Computed values

Compound  Symmetry  System  Theory  Remark  Result
interstitial Ge in amorphous ZrO2  -  charge +2, mean over cells' lowest sites  r²SCAN  a learned potential made the glass  Bader charge of Ge 1.38 e; net spin moment 0.0 μB
beta-Ga2O3  C2/m  Ge_Ga–Be_Ga, charge 0, on the Ga site with 4 O at 1.84 to 1.87 Å, atom: Ge with 4 O at 1.76 to 1.79 Å, part of the defect  r²SCAN  -  Bader charge of Ge (ground state) 2.44 e
Cu  Fm-3m  cleavage through a sheet of Ge on Cu sites in the (100) plane, 3.92 Ge per nm² or 1 per 4 primitive cells of the plane, neutral cell, cut between atomic planes 1.79 Å apart, with Ge in the crystal before cleaving  r²SCAN  -  Bader charge of Ge -0.01 e; shortest Ge-Cu distance 2.527 Å
α-quartz GeO2  -  V_O–P_Ge, charge -1, atom: Ge with 3 O at 1.77 to 1.79 Å and 1 Ge at 2.48 Å, 1.4 Å from the defect  r²SCAN  the vacancy's electrons may be shared out unevenly  Bader charge of Ge (ground state) 1.90 e; change in the Bader charge of Ge (from the perfect crystal) -0.62 e
alpha-Ge  -  F_i–S_Ge, at the measured lattice, charge +1, atom: Ge with 1 F at 1.90 Å and 3 Ge at 2.46 Å, 1.9 Å from the defect  r²SCAN  -  Bader charge of Ge (ground state) 0.45 e; change in the Bader charge of Ge (from the perfect crystal) 0.45 e